First-principles data

bare Cu(111) as against amorphous HfO2 with 6.7 × 10¹⁴ OH/cm², initial uptake of (cyclopentadienyl)tris(dimethylamido)hafnium after the inhibitor iodoethane (100 Pa; a layer with a one-molecule gap in each cell wherever it stays), precursor gas at 10 Pa
functional: transition-state theory on r2SCAN+rVV10 (no better than guessing on published processes)
remark: this method missed its lab check on sticking probabilities; first steps on ideal surfaces, not a film's selectivity; one patch of a glass that a learned potential made; this approach missed its lab check on selectivity
log10 of the ratio of the uptake rate on Cu(111) to that on HfO2 at 350 °C: 1.4